Computed values

PBEsol ΔSCF on r2SCAN+rVV10 geometries run on bare Mo(110) surface, surface Mo atom (bonded to 10 Mo, and to Cl and Al of the adsorbate; 0.1 Å above the adsorbate-free surface's top heavy atom) beside intact adsorbed AlCl3, θ = 0.89 nm⁻² (remark: its lab check passed, but had no case like this; at best metastable, as a reacted form is lower) finished: Mo 3d5/2 core-electron binding energy (CEBE) from EF on a scale anchored to one measured line = 227.87 eV, Mo 3d5/2 CLS relative to the substrate component = -0.02 eV